Computed values

Crystal; Symmetry; System; Theory; Remark; Result; experiment
GaAs; P6₃mc, No. 186; in the InAs lattice; GFN1-xTB (tight binding); -; "elastic constant C44 20.89 GPa; Poisson's ratio (Hill average) 0.153; longitudinal speed of sound in a polycrystal 3.642 km/s; transverse speed of sound in a polycrystal 2.331 km/s; elastic Debye temperature 250.8 K"; "unstrained GaAs (F-43m): longitudinal speed of sound = 5.2 km/s (293 K), transverse speed of sound = 3.35 km/s (300 K); unstrained GaAs (sphalerite, F-43m): Poisson's ratio = 0.29; unstrained GaAs (zincblende, F-43m): Debye temperature = 344 K (300 K)"
CoNiCu; C2, No. 5; -1.5% equibiaxial strain in (010); MACE-MPA-0 (machine-learned potential); -; "energy relative to the unstrained cell 5.584 meV/atom; mean in-plane stress, positive in tension -5.383 GPa"; -
ordered Cs₀.₇₅Rb₀.₂₅Cl; Cmmm, No. 65; -; DFT-PBE; -; volume 35.7 Å³ per atom; -
NaLiTa₂S₆; R3, No. 146; -; DFT-PBE; -; hole mass (harmonic mean over directions) 1.019 m_e; -
CoNiSi₄; P4/mmm, No. 123; -; DFT-PBEsol; -; lowest optical phonon at the zone centre (negative if imaginary) 184.8 cm⁻¹; -
ordered Hf₀.₂₅Zr₀.₇₅S₂; I4̄2m, No. 121; -; revPBE; -; hole mass (harmonic mean over directions) 0.476 m_e; -
CoAl; P213; +1.5% biaxial strain in the (111) plane; EAM (force field); -; volume 11.2 Å³ per atom; -
Au₂NiSn; Fm3̄m, No. 225; -; MACE-MPA-0 (machine-learned potential); -; volume 17.3 Å³ per atom; -
ordered W₀.₈Mo₀.₂C; Cm, No. 8; under uniaxial strain of -3% in the [010] direction; DFT-r2SCAN; -; "density of states within about 0.2 eV of the Fermi level 0.141 states/eV per atom; energy relative to the unstrained cell 20.07 meV/atom; uniaxial stress, positive in tension -20.79 GPa"; -
ZrTiSiGe; Pmm2, No. 25; -; WC; -; "density of states within about 0.2 eV of the Fermi level 0.520 states/eV per atom; mean Fermi velocity 3.668 10⁵ m/s"; -
AgAu3; Pm-3m; on the lattice of CuAu3; DFT-r2SCAN; doubtful; density of states within about 0.2 eV of the Fermi level 0.239 states/eV per atom; -
Mo₂Re₂S₇Se; P3m1, No. 156; -; PBE+D3(BJ); -; density of states within about 0.4 eV of the Fermi level 0.439 states/eV per atom; -